At the GW (G₀W₀@PBEsol) level, TlNbC2 in #186 shows a calculated energy gap of 0.39 eV.

At the DFT (r2SCAN) level, ZrTi2NiSi4 in #6 shows a DOS within ~0.2 eV of EF of 0.514 states/eV per atom.

At the DFT (LDA) level, B2 IrAl (remark: doubtful) shows a DOS within ~0.2 eV of EF of 0.261 states/eV per atom.

At the DFT-PBE level, Si5Sn in #155 shows a volume per atom of 18.0 Å^3/atom.